IrTa(001) surface (Pmma), film thickness 14.4 Å by vdW-DF-cx (remark: doubtful: it includes the strain energy of another functional's geometry) → surface energy 3.12 J m⁻²
ordered Mg$_{0.5}$Zn$_{0.5}$Se(010) surface (Pmc2$_1$), film thickness 7.1 Å by PBEsol+D3 (remark: doubtful: it includes the strain energy of another functional's geometry) → surface energy 0.58 J m⁻²
PdPt$_2$Ti$_2$(100) surface (P4/mbm), film thickness 7.3 Å by MACE-MPA-0 (machine-learned potential) → surface energy 2.01 J m⁻²
C$_3$MoTaTi(010) surface (C2/m), film thickness 9.3 Å by MS-PBEl (remark: doubtful: it includes the strain energy of another functional's geometry) → surface energy 3.31 J m⁻²
HfFePtAl (F-43m), (110) surface, 6.6 Å film by hybrid DFT (HSE06) (remark: doubtful: it includes the strain energy of another functional's geometry) → surface energy 1.38 J m⁻²
CuGa$_6$Pd$_5$(010) surface (Cmmm), film thickness 19.5 Å by hybrid DFT (HSE06) (remark: doubtful: it includes the strain energy of another functional's geometry) → surface energy 0.88 J m⁻²
SSn(100) surface (I4/m), film thickness 16.6 Å by WC (remark: doubtful: it includes the strain energy of another functional's geometry) → surface energy 0.09 J m⁻²
TaNiCu (P-6m2), (11-20) surface, 6.2 Å film by rMS-RPBEl (remark: doubtful: it includes the strain energy of another functional's geometry) → surface energy 2.57 J m⁻²
ordered Hf$_{0.5}$Ti$_{0.5}$N(11$\bar{2}$0) surface (P6$_3$/mmc), film thickness 6.1 Å by PET-OMAD-S (machine-learned potential) → surface energy 2.59 J m⁻²
Pd$_4$Ti$_4$Zn(001) surface (I4/mmm), film thickness 3.8 Å by hybrid DFT (HSE06) (remark: doubtful: it includes the strain energy of another functional's geometry) → surface energy 1.81 J m⁻²
Ca$_2$GeZn$_3$(010) surface (Pmc2$_1$), film thickness 7.7 Å by DFT (PBEsol) → surface energy 1.04 J m⁻²
Pt2Cu (Pnma), (001) surface, 8.1 Å film by PET-OMAD-S (machine-learned potential) → surface energy 1.89 J m⁻²
InPd$_2$Sb(001) surface (P2$_1$/c), film thickness 12.3 Å by hybrid DFT (HSE06) (remark: doubtful: it includes the strain energy of another functional's geometry) → surface energy 1.19 J m⁻²
InPSr(100) surface (Pnma), film thickness 14.8 Å by SCAN+rVV10 (remark: doubtful: it includes the strain energy of another functional's geometry) → surface energy 0.92 J m⁻²
Pb6S5Te (P2/m), (110) surface, 3.7 Å film by DFT-LDA → surface energy 0.62 J m⁻²
Ca2Ir2InSn3 (Cm), (010) surface, 4.3 Å film by DFT-LDA (remark: doubtful: it includes the strain energy of another functional's geometry) → surface energy 1.24 J m⁻²